Compound & System & Functional & Remark & pre-kick Bader charge of the kicked Si [e] & Mean partial charge from Bader analysis on the silicon attached to it before momentum transfer [e] \\
\hline
Si(111):H (1 H per top Si) after H → F exchange at 5.2 sites/nm² & recoil ejection of SiF from the surface, SiF group with 3 Si–Si bonds to the solid and its Si at 1.62 Å below the outermost atom, launched as a whole along the outward normal, 1.15 nm² surface cell, T = 0 K & r²SCAN & Bader's method divides the host's own bonds unreliably & 0.67 & 0.03 \\